Task: estimate the r²SCAN+U+rVV10 shifted to the HSE06 gap result for BiBr6LiMn (P-31c, no. 163).
Answer: direct absorption onset at α = 1 μm⁻¹ 4.21 eV, calculated absorption onset relative to the band gap 0.12 eV, direct absorption onset at α = 10 μm⁻¹ 4.39 eV, α at 589 nm (direct transitions only) 0.00 per μm and ideal solar cell efficiency η (thickness L = 0.5 μm, direct absorption) 0.0 %

Q: What does r²SCAN+rVV10 shifted to the HSE06 gap give for C14H10CuN6O4 (Cc, no. 9)?
A: The direct absorption onset at α = 1 μm⁻¹ is 3.91 eV, the calculated absorption onset relative to the band gap is 0.00 eV, the direct absorption onset at α = 10 μm⁻¹ is 3.95 eV, the α at 589 nm (direct transitions only) is 0.00 per μm and the ideal solar cell efficiency η (thickness L = 0.5 μm, direct absorption) is 0.1 %.

Q: What does r²SCAN+rVV10 shifted to the HSE06 gap give for K6Si2OS6 (P21/c)?
A: The direct absorption onset at α = 1 μm⁻¹ is 4.68 eV, the calculated absorption onset relative to the band gap is 0.23 eV, the direct absorption onset at α = 10 μm⁻¹ is 5.30 eV, the α at 589 nm (direct transitions only) is 0.00 per μm and the ideal solar cell efficiency η (thickness L = 0.5 μm, direct absorption) is 0.0 %.

Q: What does r²SCAN+rVV10 shifted to the HSE06 gap give for C14H20Br2O2 (P21/c, no. 14)?
A: The direct absorption onset at α = 1 μm⁻¹ is 4.33 eV, the calculated absorption onset relative to the band gap is 0.07 eV, the direct absorption onset at α = 10 μm⁻¹ is 4.33 eV, the α at 589 nm (direct transitions only) is 0.00 per μm and the ideal solar cell efficiency η (thickness L = 0.5 μm, direct absorption) is 0.0 %.

Task: estimate the r²SCAN+rVV10 shifted to the HSE06 gap result for C10H22O4SeSn2 (P-1, no. 2).
Answer: direct absorption onset at α = 1 μm⁻¹ 5.00 eV, calculated absorption onset relative to the band gap 0.01 eV, direct absorption onset at α = 10 μm⁻¹ 6.33 eV, α at 589 nm (direct transitions only) 0.00 per μm and ideal solar cell efficiency η (thickness L = 0.5 μm, direct absorption) 0.0 %

Task: estimate the r²SCAN shifted to the HSE06 gap result for La3NaS7Si (P63, no. 173).
Answer: direct absorption onset at α = 1 μm⁻¹ 3.50 eV, calculated absorption onset relative to the band gap 0.57 eV, direct absorption onset at α = 10 μm⁻¹ 3.78 eV, α at 589 nm (direct transitions only) 0.00 per μm and ideal solar cell efficiency η (thickness L = 0.5 μm, direct absorption) 1.9 %

Task: estimate the r²SCAN shifted to the HSE06 gap result for calcium zirconate (CaZrO3) (Pbam, no. 55).
Answer: direct absorption onset at α = 1 μm⁻¹ 5.73 eV, calculated absorption onset relative to the band gap 0.39 eV, direct absorption onset at α = 10 μm⁻¹ 6.02 eV, α at 589 nm (direct transitions only) 0.00 per μm and ideal solar cell efficiency η (thickness L = 0.5 μm, direct absorption) 0.0 %

Q: What does r²SCAN shifted to the HSE06 gap give for Ba2CuO4Sc (P4/mmm, no. 123)?
A: The direct absorption onset at α = 1 μm⁻¹ is 3.58 eV, the calculated absorption onset relative to the band gap is 0.13 eV, the direct absorption onset at α = 10 μm⁻¹ is 4.59 eV, the α at 589 nm (direct transitions only) is 0.00 per μm and the ideal solar cell efficiency η (thickness L = 0.5 μm, direct absorption) is 0.9 %.

Q: What does r²SCAN+rVV10 shifted to the HSE06 gap give for C7H14O2Cl2 (P1, no. 1)?
A: The direct absorption onset at α = 1 μm⁻¹ is 6.92 eV, the calculated absorption onset relative to the band gap is 0.34 eV, the direct absorption onset at α = 10 μm⁻¹ is 8.26 eV, the α at 589 nm (direct transitions only) is 0.00 per μm and the ideal solar cell efficiency η (thickness L = 0.5 μm, direct absorption) is 0.0 %.

Q: What does r²SCAN+rVV10 shifted to the HSE06 gap give for Cs2S (Pnma)?
A: The direct absorption onset at α = 1 μm⁻¹ is 3.55 eV, the calculated absorption onset relative to the band gap is 0.29 eV, the direct absorption onset at α = 10 μm⁻¹ is 4.08 eV, the α at 589 nm (direct transitions only) is 0.00 per μm and the ideal solar cell efficiency η (thickness L = 0.5 μm, direct absorption) is 1.0 %.

Task: estimate the r²SCAN+U shifted to the HSE06 gap result for sodium tetrachlorocobaltate (Na2CoCl4) (Pnma, no. 62).
Answer: direct absorption onset at α = 1 μm⁻¹ 4.74 eV, calculated absorption onset relative to the band gap 0.03 eV, direct absorption onset at α = 10 μm⁻¹ 5.01 eV, α at 589 nm (direct transitions only) 0.00 per μm and ideal solar cell efficiency η (thickness L = 0.5 μm, direct absorption) 0.0 %

Task: estimate the r²SCAN shifted to the HSE06 gap result for Ba2O(OH)2 (C2/m).
Answer: direct absorption onset at α = 1 μm⁻¹ 4.70 eV, calculated absorption onset relative to the band gap 0.34 eV, direct absorption onset at α = 10 μm⁻¹ 5.65 eV, α at 589 nm (direct transitions only) 0.00 per μm and ideal solar cell efficiency η (thickness L = 0.5 μm, direct absorption) 0.0 %